compound  symmetry  method  shear modulus G [GPa]  Young modulus [GPa]
NbIn15As16  #217  r2SCAN+rVV10  27  71